When the reaction O-H* + (O)2SiH(NMe2)* → (O)3SiH* + HNMe2 (later ligand exchange; following O-H* + SiH(NMe2)3 → O-SiH(NMe2)2* + HNMe2 and then O-H* + O-SiH(NMe2)2* → (O)2SiH(NMe2)* + HNMe2; the grafted Si is bonded to two O of the surface) on OH-covered a-SiO2 with 4.1 OH nm⁻² (1.45 nm² cell) is calculated with RPBE//r²SCAN+rVV10 (remark: r2SCAN+rVV10 missed its lab check on barriers; may be largely strain; one patch of a glass that a learned potential made), the activation barrier is 0.80 eV, the reverse barrier (from the adsorbed products) is 0.32 eV and the overall barrier (largest rise from any state to a later one, desorption included) is 1.42 eV.